a Ga vacancy near the interface of amorphous SiO2 on amorphous InGaZnO4 (model 2), 2.4 Å into the amorphous InGaZnO4 from interface 1 by TASK (remark: one site in one model; shallow levels aren't counted; the defect moves or rebonds away from this site; includes a wider rearrangement of the stack) → stable charge with the Fermi level at the VBM of amorphous InGaZnO4 1 e, stable charge with the Fermi level at the CBM of amorphous InGaZnO4 -3 e